First-principles data

Calculations on La2Pt6Sb in C2/m with r2SCAN yield an interband part of Im ε(ω) at a photon energy of 0.5 eV of 57, an interband part of Im ε(ω) at a photon energy of 0.75 eV of 52, an interband part of Im ε(ω) at a photon energy of 1 eV of 38, an interband part of Im ε(ω) at a photon energy of 1.25 eV of 32, an interband part of Im ε(ω) at a photon energy of 1.5 eV of 25 and an interband part of Im ε(ω) at a photon energy of 2 eV of 19.
With r2SCAN, we obtain for DyNi₁₂B₆ (dysprosium nickel boride) in R3̄m an interband part of Im ε(ω) at a photon energy of 3 eV of 9.6 and an interband part of Im ε(ω) at a photon energy of 5 eV of 8.6.
Calculations on ZnNi$_4$La$_2$As$_3$ in P$\bar{4}$m2 with r2SCAN yield an interband part of Im ε(ω) at a photon energy of 3 eV of 9.3 and an interband part of Im ε(ω) at a photon energy of 5 eV of 8.9.
Calculations on IrNi$_4$Y$_2$Ge$_3$ in P$\bar{4}$m2 with r2SCAN yield an interband part of Im ε(ω) at a photon energy of 3 eV of 9.8 and an interband part of Im ε(ω) at a photon energy of 5 eV of 7.8.
With r2SCAN, we obtain for Pd$_8$TaMg$_2$ in C2/m an interband part of Im ε(ω) at a photon energy of 0.5 eV of 78, an interband part of Im ε(ω) at a photon energy of 0.75 eV of 43, an interband part of Im ε(ω) at a photon energy of 1 eV of 40, an interband part of Im ε(ω) at a photon energy of 1.25 eV of 35, an interband part of Im ε(ω) at a photon energy of 1.5 eV of 30 and an interband part of Im ε(ω) at a photon energy of 2 eV of 27.
With r2SCAN, we obtain for GaPtRhMn in I$\bar{4}$m2 an interband part of Im ε(ω) at a photon energy of 3 eV of 15 and an interband part of Im ε(ω) at a photon energy of 5 eV of 7.8.
With r2SCAN, we obtain for Sn$_2$Ag$_2$Sr$_2$Ba in R$\bar{3}$m an interband part of Im ε(ω) at a photon energy of 3 eV of 10 and an interband part of Im ε(ω) at a photon energy of 5 eV of 5.2.
With r2SCAN, we obtain for AgPd$_2$ in C2/m an interband part of Im ε(ω) at a photon energy of 0.5 eV of 72, an interband part of Im ε(ω) at a photon energy of 0.75 eV of 46, an interband part of Im ε(ω) at a photon energy of 1 eV of 34, an interband part of Im ε(ω) at a photon energy of 1.25 eV of 27, an interband part of Im ε(ω) at a photon energy of 1.5 eV of 22 and an interband part of Im ε(ω) at a photon energy of 2 eV of 18.
With r2SCAN, we obtain for niobium monoarsenide (NbAs) in I4$_1$md an interband part of Im ε(ω) at a photon energy of 3 eV of 16 and an interband part of Im ε(ω) at a photon energy of 5 eV of 14.
With r2SCAN, we obtain for GaZn$_{15}$ in P$\bar{6}$m2 an interband part of Im ε(ω) at a photon energy of 3 eV of 13 and an interband part of Im ε(ω) at a photon energy of 5 eV of 1.7.
Calculations on Ir$_2$LaP in Cmcm with r2SCAN yield an interband part of Im ε(ω) at a photon energy of 3 eV of 16 and an interband part of Im ε(ω) at a photon energy of 5 eV of 9.9.
With r2SCAN, we obtain for InAg$_2$Mg$_5$ in I4/mcm an interband part of Im ε(ω) at a photon energy of 3 eV of 4.2 and an interband part of Im ε(ω) at a photon energy of 5 eV of 0.98.
With r2SCAN, we obtain for Mo2N in I41/amd an interband part of Im ε(ω) at a photon energy of 0.5 eV of 116, an interband part of Im ε(ω) at a photon energy of 0.75 eV of 52, an interband part of Im ε(ω) at a photon energy of 1 eV of 28, an interband part of Im ε(ω) at a photon energy of 1.25 eV of 26, an interband part of Im ε(ω) at a photon energy of 1.5 eV of 25 and an interband part of Im ε(ω) at a photon energy of 2 eV of 25.
Calculations on Zn$_4$Pt$_5$Zr in P4/mmm with r2SCAN yield an interband part of Im ε(ω) at a photon energy of 3 eV of 9.9 and an interband part of Im ε(ω) at a photon energy of 5 eV of 8.1.
Calculations on InZn$_2$Sr$_2$ in Cmmm with r2SCAN yield an interband part of Im ε(ω) at a photon energy of 0.5 eV of 41, an interband part of Im ε(ω) at a photon energy of 0.75 eV of 59, an interband part of Im ε(ω) at a photon energy of 1 eV of 38, an interband part of Im ε(ω) at a photon energy of 1.25 eV of 17, an interband part of Im ε(ω) at a photon energy of 1.5 eV of 9.5 and an interband part of Im ε(ω) at a photon energy of 2 eV of 7.7.
With r2SCAN, we obtain for Ca3Au4Si2 in C2/m an interband part of Im ε(ω) at a photon energy of 0.5 eV of 62, an interband part of Im ε(ω) at a photon energy of 0.75 eV of 45, an interband part of Im ε(ω) at a photon energy of 1 eV of 41, an interband part of Im ε(ω) at a photon energy of 1.25 eV of 28, an interband part of Im ε(ω) at a photon energy of 1.5 eV of 18 and an interband part of Im ε(ω) at a photon energy of 2 eV of 13.
With r2SCAN, we obtain for MoIr in P4/mmm an interband part of Im ε(ω) at a photon energy of 3 eV of 30 and an interband part of Im ε(ω) at a photon energy of 5 eV of 14.
Calculations on Y2PdSn4 in Amm2 with r2SCAN yield an interband part of Im ε(ω) at a photon energy of 3 eV of 15 and an interband part of Im ε(ω) at a photon energy of 5 eV of 8.1.
With r2SCAN, we obtain for AlRu$_3$Zr$_2$ in P4/mmm an interband part of Im ε(ω) at a photon energy of 3 eV of 20 and an interband part of Im ε(ω) at a photon energy of 5 eV of 13.
With r2SCAN, we obtain for AlInSc in P$\bar{6}$m2 an interband part of Im ε(ω) at a photon energy of 0.5 eV of 28, an interband part of Im ε(ω) at a photon energy of 0.75 eV of 36, an interband part of Im ε(ω) at a photon energy of 1 eV of 37, an interband part of Im ε(ω) at a photon energy of 1.25 eV of 33, an interband part of Im ε(ω) at a photon energy of 1.5 eV of 28 and an interband part of Im ε(ω) at a photon energy of 2 eV of 18.
With r2SCAN, we obtain for Pd$_2$RhLa$_3$ in Cmmm an interband part of Im ε(ω) at a photon energy of 3 eV of 10 and an interband part of Im ε(ω) at a photon energy of 5 eV of 9.6.
With r2SCAN, we obtain for ScZrV2Sb2 in I4mm an interband part of Im ε(ω) at a photon energy of 3 eV of 11 and an interband part of Im ε(ω) at a photon energy of 5 eV of 9.1.
With r2SCAN, we obtain for Al$_2$Ag$_2$CuCa in Cmmm an interband part of Im ε(ω) at a photon energy of 0.5 eV of 55, an interband part of Im ε(ω) at a photon energy of 0.75 eV of 49, an interband part of Im ε(ω) at a photon energy of 1 eV of 42, an interband part of Im ε(ω) at a photon energy of 1.25 eV of 21, an interband part of Im ε(ω) at a photon energy of 1.5 eV of 13 and an interband part of Im ε(ω) at a photon energy of 2 eV of 12.
With r2SCAN, we obtain for CuNi$_5$Ti$_2$ in I4/mmm an interband part of Im ε(ω) at a photon energy of 0.5 eV of 12, an interband part of Im ε(ω) at a photon energy of 0.75 eV of 14, an interband part of Im ε(ω) at a photon energy of 1 eV of 18, an interband part of Im ε(ω) at a photon energy of 1.25 eV of 31, an interband part of Im ε(ω) at a photon energy of 1.5 eV of 42 and an interband part of Im ε(ω) at a photon energy of 2 eV of 53.
Calculations on HfTaSe4 in P2/m with r2SCAN+rVV10 yield an interband part of Im ε(ω) at a photon energy of 3 eV of 3.5 and an interband part of Im ε(ω) at a photon energy of 5 eV of 8.3.
With r2SCAN, we obtain for IrNi$_2$Ta in Amm2 an interband part of Im ε(ω) at a photon energy of 0.5 eV of 47, an interband part of Im ε(ω) at a photon energy of 0.75 eV of 42, an interband part of Im ε(ω) at a photon energy of 1 eV of 37, an interband part of Im ε(ω) at a photon energy of 1.25 eV of 40, an interband part of Im ε(ω) at a photon energy of 1.5 eV of 38 and an interband part of Im ε(ω) at a photon energy of 2 eV of 31.
Calculations on La$_4$GePS$_2$ in P2/m with r2SCAN+rVV10 yield an interband part of Im ε(ω) at a photon energy of 3 eV of 7.3 and an interband part of Im ε(ω) at a photon energy of 5 eV of 6.8.
With r2SCAN, we obtain for Ag6InO8Cl in Fm-3m an interband part of Im ε(ω) at a photon energy of 0.5 eV of 23, an interband part of Im ε(ω) at a photon energy of 0.75 eV of 7.8, an interband part of Im ε(ω) at a photon energy of 1 eV of 2.5, an interband part of Im ε(ω) at a photon energy of 1.25 eV of 1.7, an interband part of Im ε(ω) at a photon energy of 1.5 eV of 2.1 and an interband part of Im ε(ω) at a photon energy of 2 eV of 2.4.
Calculations on Pt$_4$TiLa$_2$Si$_3$ in P$\bar{4}$m2 with r2SCAN yield an interband part of Im ε(ω) at a photon energy of 3 eV of 13 and an interband part of Im ε(ω) at a photon energy of 5 eV of 9.7.
Calculations on In$_3$Zn$_2$Sr$_2$ in Cmcm with r2SCAN yield an interband part of Im ε(ω) at a photon energy of 3 eV of 9.5 and an interband part of Im ε(ω) at a photon energy of 5 eV of 4.2.
With r2SCAN, we obtain for AlZn$_3$Ca in I4mm an interband part of Im ε(ω) at a photon energy of 0.5 eV of 40, an interband part of Im ε(ω) at a photon energy of 0.75 eV of 29, an interband part of Im ε(ω) at a photon energy of 1 eV of 23, an interband part of Im ε(ω) at a photon energy of 1.25 eV of 20, an interband part of Im ε(ω) at a photon energy of 1.5 eV of 18 and an interband part of Im ε(ω) at a photon energy of 2 eV of 12.
With r2SCAN, we obtain for AgCu$_4$Pd in Cmmm an interband part of Im ε(ω) at a photon energy of 0.5 eV of 64, an interband part of Im ε(ω) at a photon energy of 0.75 eV of 46, an interband part of Im ε(ω) at a photon energy of 1 eV of 23, an interband part of Im ε(ω) at a photon energy of 1.25 eV of 13, an interband part of Im ε(ω) at a photon energy of 1.5 eV of 12 and an interband part of Im ε(ω) at a photon energy of 2 eV of 12.